At the HSE06 level, Al on Hf's site next to Ta on Hf's site in HfZrO4 (space group Pc) (polar orthorhombic phase, Hf and Zr in alternate (001) planes, charge -1, spin 1/2, about C1 symmetry, nucleus: Zr with 7 O at 2.08 to 2.29 Å, 3.39 Å from the atom with the most spin) (remark: hardly checked against measurements for such a metal; the isotropic part is numerically unsure by about 3 MHz; the isotropic part lacks core polarization) shows an A(⁹¹Zr) principal value (smallest in magnitude) of -5.33 MHz, an A(⁹¹Zr) principal value (middle in magnitude) of -6.90 MHz and a largest-magnitude principal value of the ⁹¹Zr hyperfine tensor of -7.49 MHz. According to HSE06, Sr on Zr's site next to a vacancy of O in monoclinic ZrO2 (space group P21/c) (charge +1, spin 1/2, on the O site with 3 Zr at a mean 2.09 Å, about C1 symmetry, nucleus: Zr with 7 O at 2.04 to 2.19 Å, 2.17 Å from the atom with the most spin) (remark: this charge is never the stable one; the isotropic part is numerically unsure by about 3 MHz; the isotropic part lacks core polarization) has an A(⁹¹Zr) principal value (smallest in magnitude) of 11.7 MHz, an A(⁹¹Zr) principal value (middle in magnitude) of 13.5 MHz and a largest-magnitude principal value of the ⁹¹Zr hyperfine tensor of 14.4 MHz.